Calculated properties

crystal	system	theory	remark	log10 of an upper bound on the total one-step unimolecular decomposition rate in s⁻¹ (100 °C)	log10 of an upper bound on the total one-step unimolecular decomposition rate in s⁻¹ (200 °C)	log10 of an upper bound on the total one-step unimolecular decomposition rate in s⁻¹ (300 °C)	log10 of an upper bound on the total one-step unimolecular decomposition rate in s⁻¹ (400 °C)	temperature at which an upper bound on the total one-step unimolecular decomposition rate reaches 0.01 s⁻¹ [°C]
gaseous CH2CCHNH2	10 Pa in N<sub>2</sub> diluent (100 Pa)	unimolecular rate theory on ωB97M(2)//PBE0-D3(BJ)	the same calculation in ωB97M-V missed its lab check on main-group rates; faster routes may be missing	-27.5	-17.9	-11.7	-7.5	615